DFT results

1. bare Cu(111), reaction Hf(OiPr)4 → Hf(OiPr)3* + OiPr* (Hf(OiPr)4 = tetraisopropoxohafnium) at a full inhibitor layer of acetic acid (bound by AcOH → C2H3O2* + ½ H2; 6.7 per nm²), 1.48 nm² cell: r²SCAN+rVV10 (remark: not checked against measurements; a higher saddle may lie on the way; a surface atom is drawn up, over an unknown barrier; from a constrained structure, not a true saddle; the inhibitors move aside, over an unknown barrier) transition-state energy (relative to the separated reactants) 1.84 eV, activation barrier (from the adsorbed state) 2.67 eV, shift of the transition-state energy by the inhibitor (inhibited less uninhibited surface, each at its best site) 3.29 eV
2. bare Mo(110), reaction Mo(cht)(CO)3 → Mo(cht)(CO)2* + CO* (Mo(cht)(CO)3 = tricarbonyl(cycloheptatriene)molybdenum) at a full inhibitor layer of acetic acid (bound by AcOH → C2H3O* + O* + ½ H2; 3.9 per nm²), 1.54 nm² cell: optB88-vdW//r²SCAN+rVV10 (remark: not checked against measurements; a spectator ligand has slipped on or left its metal; from a constrained structure, not a true saddle; the top may be a constrained point on the way into the layer) transition-state energy (relative to the separated reactants) 0.39 eV, activation barrier (from the adsorbed state) 1.32 eV, shift of the transition-state energy by the inhibitor (inhibited less uninhibited surface, each at its best site) 5.03 eV
3. amorphous Al2O3 with 7.2 OH per nm², reaction O-H* + MoO2(acac)2 → O-MoO2(acac)* + Hacac (MoO2(acac)2 = bis(acetylacetonato)dioxomolybdenum) at a full inhibitor layer of aniline (bound by aniline + OH* → C6H6N* + H2O; 4.5 per nm²), less one molecule per cell,, 1.11 nm² cell: HSE06-D3(BJ)//r²SCAN+rVV10 (remark: not checked against measurements; a higher saddle may lie on the way; one patch of a glass that a learned potential made; the slab has a lower form; the top may be a constrained point on the way into the layer) transition-state energy (relative to the separated reactants) 3.07 eV
4. clean TiN (100) facet, reaction [C8H17S]* + Ru(tmm)(CO)3 → [C8H17S]Ru(tmm)(CO)2* + CO (Ru(tmm)(CO)3 = tricarbonyl(trimethylenemethane)ruthenium) at a full inhibitor layer of 1-octanethiol (bound by OctSH → C8H17S* + ½ H2; 5.6 per nm²), 1.78 nm² cell: r²SCAN+rVV10 (remark: not checked against measurements; a structure isn't fully relaxed; from a constrained structure, not a true saddle) transition-state energy (relative to the separated reactants) 11.51 eV, activation barrier (from the adsorbed state) 11.82 eV
5. amorphous HfO₂ with 6.7 OH/nm², reaction O-H* + Hf(NMe2)4 → O-Hf(NMe2)3* + HNMe2 (Hf(NMe2)4 = tetrakis(dimethylamido)hafnium) at a full inhibitor layer of benzoic acid (bound by PhCOOH + OH* → C7H5O2* + H2O; 5.0 per nm²), less one molecule per cell,, 1.19 nm² cell: r²SCAN+rVV10 (remark: not checked against measurements; a higher saddle may lie on the way; a surface atom is drawn up, over an unknown barrier; an unconfirmed saddle; one patch of a glass that a learned potential made; the inhibitors move aside, over an unknown barrier) transition-state energy (relative to the separated reactants) 1.85 eV, activation barrier (from the adsorbed state) 2.60 eV, shift of the transition-state energy by the inhibitor (inhibited less uninhibited surface, each at its best site) 3.90 eV
6. amorphous Ta2O5 with 4.7 OH per nm², carrying the product of Ru(PhEt)(Et-chd) → RuC8H12* + C8H10* (and then C8H10 leaves to the gas), reaction Ru(Et-chd)* + H2 → RuH(Et-chd·H)*, 1.27 nm² cell: optB88-vdW//r²SCAN+rVV10 (remark: not checked against measurements; a barrierless path may exist; a lower path may exist; one patch of a glass that a learned potential made; the precursor's own reaction is doubtful; the slab has a lower form) transition-state energy (relative to the separated reactants) 0.64 eV, largest barrier from a minimum on the path itself 0.94 eV
7. OH-covered wurtzite CoO(0001) (5.7 bridging OH/nm²) as a model for the native oxide on Co, reaction MoCl5 → MoCl4* + Cl* at a full inhibitor layer of 3-hexyne (bound by hexyne + H* → C6H11*; 2.8 per nm²), less one molecule per cell,, 1.40 nm² cell: rev-vdW-DF2//r²SCAN+rVV10 (remark: not checked against measurements; this method nearly closes the oxide's gap) transition-state energy (relative to the separated reactants) -2.48 eV, activation barrier (from the adsorbed state) 0.03 eV, shift of the transition-state energy by the inhibitor (inhibited less uninhibited surface, each at its best site) 1.25 eV
8. hydroxylated (0001) surface of hexagonal La₂O₃ with 10.0 OH groups per nm², reaction O-H* + HfCp(NMe2)3 → O-Hf(NMe2)3* + CpH (HfCp(NMe2)3 = (cyclopentadienyl)tris(dimethylamido)hafnium), 1.20 nm² cell: rev-vdW-DF2//r²SCAN+rVV10 (remark: r2SCAN+rVV10 missed its lab check on barriers; a lower path may exist; other bonds change too; the slab has a lower form; the surface has many forms, and lower ones may exist) transition-state energy (relative to the separated reactants) -0.40 eV
9. clean ruthenium (0001) surface, reaction Hf(NMe2)4 → Hf(NMe2)3* + NMe2* (Hf(NMe2)4 = tetrakis(dimethylamido)hafnium) at a full inhibitor layer of 1-octanethiol (bound by OctSH → C8H17S* + ½ H2; 5.7 per nm²), less one molecule per cell,, 1.57 nm² cell: rev-vdW-DF2//r²SCAN+rVV10 (remark: not checked against measurements; from a constrained structure, not a true saddle; the inhibitors move aside, over an unknown barrier; the reference layer relaxed to a lower form) transition-state energy (relative to the separated reactants) 5.04 eV, activation barrier (from the adsorbed state) 5.59 eV, shift of the transition-state energy by the inhibitor (inhibited less uninhibited surface, each at its best site) 7.60 eV
10. amorphous Si3N4 with 4.3 F and 4.3 NH per nm², reaction Ru(PhEt)(Et-chd) → Ru(PhEt)* + Et-chd (Ru(PhEt)(Et-chd) = (1-ethyl-1,4-cyclohexadiene)(ethylbenzene)ruthenium), 1.16 nm² cell: rev-vdW-DF2//r²SCAN+rVV10 (remark: r2SCAN+rVV10 missed its lab check on barriers; a higher saddle may lie on the way; a lower path may exist; an approximate top, which may be no true saddle; its edge-sharing tetrahedra may be unusually reactive; one patch of a glass that a learned potential made; the slab has a lower form) transition-state energy (relative to the separated reactants) 1.15 eV
11. clean tungsten (110) surface, reaction [C4H9S]* + WF6 → F* + [C4H9S]WF5* at a full inhibitor layer of butanethiol (bound by BuSH → C4H9S* + ½ H2; 6.1 per nm²), 1.48 nm² cell: r²SCAN+rVV10 (remark: not checked against measurements; a higher saddle may lie on the way; an inhibitor lifts off the surface, over an unknown barrier; includes a rearrangement of the surface; the top may be a constrained point on the way into the layer) transition-state energy (relative to the separated reactants) 0.71 eV
12. amorphous SiO₂ with 4.1 OH/nm², reaction O-H* + Ir(MeCp)(chd) → O-Ir(chd)* + MeCpH (Ir(MeCp)(chd) = (1,3-cyclohexadiene)(methylcyclopentadienyl)iridium) at a full inhibitor layer of (dimethylamino)trimethylsilane (bound by SiMe3(NMe2) + H* → SiC3H9* + C2H7N; 2.8 per nm²), 1.45 nm² cell: r²SCAN+rVV10 (remark: not checked against measurements; from a constrained structure, not a true saddle; one patch of a glass that a learned potential made; the slab has a lower form) transition-state energy (relative to the separated reactants) 3.30 eV, activation barrier (from the adsorbed state) 3.92 eV, shift of the transition-state energy by the inhibitor (inhibited less uninhibited surface, each at its best site) 2.57 eV
13. hydroxylated monoclinic ZrO2(-111), with 4.5 bridging OH per nm², reaction Ru(acac)2(CO)2 → Ru(acac)(CO)2* + acac* (Ru(acac)2(CO)2 = bis(acetylacetonato)dicarbonylruthenium), 1.33 nm² cell: ωB97M-V//r²SCAN+rVV10 (remark: r2SCAN+rVV10 missed its lab check on barriers; a higher saddle may lie on the way) transition-state energy (relative to the separated reactants) -0.90 eV
14. clean C54-TiSi₂(001), reaction Ru(PhEt)(Et-chd) → Ru(PhEt)* + Et-chd* (with further changes of bonds; Ru(PhEt)(Et-chd) = (1-ethyl-1,4-cyclohexadiene)(ethylbenzene)ruthenium), 1.57 nm² cell: RPBE//r²SCAN+rVV10 (remark: r2SCAN+rVV10 missed its lab check on barriers; a higher saddle may lie on the way; crowded by its periodic images; other bonds change too; the saddle may be that of another motion; the slab has a lower form) transition-state energy (relative to the separated reactants) 0.14 eV
15. model native oxide of Mo: a-MoO₃, 4.1 OH nm⁻², reaction O-H* + Ru(EtCp)2 → O-Ru(EtCp)* + EtCpH (Ru(EtCp)2 = bis(ethylcyclopentadienyl)ruthenium) at a full inhibitor layer of 3-hexyne (bound by hexyne + H* → C6H11*; 2.7 per nm²), 1.46 nm² cell: optB88-vdW//r²SCAN+rVV10 (remark: not checked against measurements; a higher saddle may lie on the way; a lower path may exist; from a constrained structure, not a true saddle; one patch of a glass that a learned potential made) transition-state energy (relative to the separated reactants) 1.45 eV, activation barrier (from the adsorbed state) 2.39 eV, shift of the transition-state energy by the inhibitor (inhibited less uninhibited surface, each at its best site) 1.81 eV
16. rutile SnO₂(110) with 4.7 nm⁻² terminal OH and 4.7 nm⁻² bridging OH, reaction O-H* + Ru(tmm)(CO)3 → O-Ru(CO)3(tmm·H)* (Ru(tmm)(CO)3 = tricarbonyl(trimethylenemethane)ruthenium) at a full inhibitor layer of (dimethylamino)trimethylsilane (bound by SiMe3(NMe2) + H* → SiC3H9* + C2H7N; 2.3 per nm²), 1.29 nm² cell: r²SCAN+rVV10 (remark: not checked against measurements; from a constrained structure, not a true saddle; other bonds change too; sensitive to the slab's thickness) transition-state energy (relative to the separated reactants) 2.99 eV, activation barrier (from the adsorbed state) 3.39 eV, shift of the transition-state energy by the inhibitor (inhibited less uninhibited surface, each at its best site) 2.33 eV
17. hydroxylated w-ZnO(0001) with 5.6 bridging OH nm⁻², reaction HfCl4 → HfCl3* + Cl* at a full inhibitor layer of aniline (bound by aniline + OH* → C6H6N* + H2O; 4.9 per nm²), less one molecule per cell,, 1.44 nm² cell: r²SCAN+rVV10 (remark: not checked against measurements; from a constrained structure, not a true saddle; the polar slab has an unscreened field; the top may be a constrained point on the way into the layer) transition-state energy (relative to the separated reactants) 0.41 eV
18. clean TiC (100) facet, reaction Ru(tmm)(CO)3 → Ru(tmm)(CO)2* + CO* (Ru(tmm)(CO)3 = tricarbonyl(trimethylenemethane)ruthenium), 1.21 nm² cell: RPBE//r²SCAN+rVV10 (remark: r2SCAN+rVV10 missed its lab check on barriers) transition-state energy (relative to the separated reactants) 1.54 eV
19. AlN(0001), with NH2 on three in four of the top Al atoms and NH3 on the rest, carrying the product of N-H* + MoO2(acac)2 → N-MoO(OH)(acac)2*, reaction MoO(OH)(acac)2* + H2 → MoHO(acac)2* + H2O, 1.00 nm² cell: HSE06-D3(BJ)//r²SCAN+rVV10 (remark: not checked against measurements; the polar slab has an unscreened field; the precursor's own reaction is doubtful; the reference surface relaxed to a lower form) transition-state energy (relative to the separated reactants) 1.86 eV, reaction energy (from the separated reactants to the adsorbed products) -0.02 eV, reaction energy (from the separated reactants to the separated products) 0.52 eV, desorption energy of the gaseous product 0.54 eV
20. H/Si(110) (1 H on each first-layer Si), reaction Si-H* + Hf(NEtMe)4 → Si-NEtMe* + HfH(NEtMe)3 (Hf(NEtMe)4 = tetrakis(ethylmethylamido)hafnium), 1.25 nm² cell: rev-vdW-DF2//r²SCAN+rVV10 (remark: r2SCAN+rVV10 missed its lab check on barriers; from a constrained structure, not a true saddle) transition-state energy (relative to the separated reactants) 0.74 eV